DFT results

compound & space group & theory & result \\
\hline
Ca2HfO4 & Pbam & r²SCAN & m*_DOS,e 0.76 m₀; electron effective mass in the lightest direction 0.46 m₀; largest principal value of the conduction-band effective mass tensor 1.23 m₀; vertical energy gap from the conduction band edge to the next band up 0.50 eV; hole DOS mass 3.42 m₀; effective hole mass mh* along the direction of smallest mass 1.96 m₀ \\
BaCaS2 & R-3m & r²SCAN, averaged at 300 K & direction-averaged hole mass 0.93 m₀ \\